Simulation summary

## (110)-oriented B2 KI surface, 12.3 Å slab
PBEsol+D3 results
CBM depth below vacuum: 2.17 eV
measured: KI (Fm-3m): electron affinity = 1.2 eV

## (111)-oriented antifluorite Mg$_2$Ge surface, 7.4 Å slab
PBEsol+D3(BJ) results
CBM depth below vacuum: 2.14 eV

## P-WCu$_2$S$_4$, ultrathin sheet, 4-layer
r²SCAN+D3(BJ) results
CBM depth below vacuum: 4.28 eV

## (10$\bar{1}$0)-oriented PbSn$_2$S$_3$ surface (#164), 10.8 Å slab
PBE results
CBM depth below vacuum: 4.21 eV

## Ga2Al3As5 (Cm), (11-20) surface, 4.0 Å film
PBEsol results
CBM depth below vacuum: 3.78 eV

## ZrHfS$_4$ (#12), ultrathin sheet, 1-layer
PBE0@PBE results
CBM depth below vacuum: 4.46 eV

## (11$\bar{2}$0)-oriented ZnHgSe$_2$ surface (#156), 4.1 Å slab
r2SCAN results
CBM depth below vacuum: 3.75 eV

## Bi$_2$Te$_2$Se (#166), ultrathin sheet, 1-layer
PBE+D4 results
CBM depth below vacuum: 4.33 eV

## (10$\bar{1}$0)-oriented 4H-ZnS surface, 6.7 Å slab
PBEsol+D3 results
CBM depth below vacuum: 3.67 eV
measured: ZnS (cubic, F-43m): electron affinity = 3.9 eV (298 K)

## AgHF2 (R-3m), (11-20) surface, 7.4 Å film
HSE06@PBE results
CBM depth below vacuum: 3.71 eV

## Mo$_4$Se$_5$S$_3$ (#8), ultrathin sheet, 1-layer
PBE+D3(BJ) results
remark: doubtful
CBM depth below vacuum: 3.79 eV

## (11$\bar{2}$0)-oriented CuAgCl$_2$ surface (#156), 7.9 Å slab
PBE results
CBM depth below vacuum: 4.08 eV

## Bi$_2$Te$_3$ (#166), ultrathin sheet, 1-layer
LDA results
CBM depth below vacuum: 4.51 eV
measured: Bi2Te3 (R-3m): electron affinity = 5.2 eV

## (100)-oriented Ag$_3$LiCl$_4$ surface (#12), 12.8 Å slab
PBE results
CBM depth below vacuum: 4.32 eV

## PbI$_2$ (#64), ultrathin sheet, 1-layer
rSCAN results
CBM depth below vacuum: 3.71 eV

## Bi2Se3 (Pnma), (100) surface, 17.5 Å film
PBEsol results
CBM depth below vacuum: 4.34 eV

## BN (#187), ultrathin sheet, 2-layer
rev-vdW-DF2 results
remark: doubtful
CBM depth below vacuum: 1.57 eV
measured: BN (cubic, F-43m): electron affinity = -0.3 eV

## (11$\bar{2}$0)-oriented Al$_3$Ga$_2$As$_4$Sb surface (#160), 6.1 Å slab
PBEsol results
CBM depth below vacuum: 5.02 eV

## (100)-oriented SiGeN$_2$O surface (#4), 14.3 Å slab
r2SCAN results
CBM depth below vacuum: 3.38 eV

## GaS (#166), ultrathin sheet, 1-layer
r²SCAN+D3(BJ) results
CBM depth below vacuum: 3.60 eV

## (10$\bar{1}$0)-oriented Ge$_3$Si surface (#186), H-terminated 10.4 Å slab
LDA results
CBM depth below vacuum: 3.87 eV

## Mg3SSeTe(11-20) (P3m1, No. 156), thickness t = 8.5 Å
r2SCAN results
CBM depth below vacuum: 3.08 eV

## ScGe$_2$SbSe$_5$ (#156), ultrathin sheet, 1-layer
rSCAN results
remark: doubtful
CBM depth below vacuum: 4.14 eV

## alpha-SnO (#129), ultrathin sheet, 2-layer
optB88-vdW results
CBM depth below vacuum: 3.17 eV
measured: SnO (P4/nmm): electron affinity = 3.8 eV (printed film about 4 nm thick, UPS)

## (11$\bar{2}$0)-oriented CdPbSeTe surface (#160), 8.7 Å slab
LDA results
CBM depth below vacuum: 3.76 eV

## (110)-oriented InSb-I surface, 7.0 Å slab
PBE results
CBM depth below vacuum: 4.26 eV
measured: electron affinity = 4.59 eV (single crystal, (110) face, photoelectric threshold minus gap)

## ZrHfSe$_4$ (#12), ultrathin sheet, 2-layer
HSEsol results
CBM depth below vacuum: 5.10 eV

## (11$\bar{2}$0)-oriented GaInPAs surface (#160), 4.1 Å slab
HSE06@PBE results
CBM depth below vacuum: 3.34 eV

## tetradymite-type Bi$_2$Se$_2$Te, ultrathin sheet, 2-layer
r2SCAN results
CBM depth below vacuum: 4.73 eV

## InAl2N2As (P3m1), (11-20) surface, 3.5 Å film
PBEsol results
CBM depth below vacuum: 3.81 eV

## HfSSe (#156), ultrathin sheet, 1-layer
PBE+D3(BJ) results
CBM depth below vacuum: 4.97 eV

## (110)-oriented diamond-cubic Ge surface (#227), H-terminated 18.3 Å slab
PBE results
CBM depth below vacuum: 4.02 eV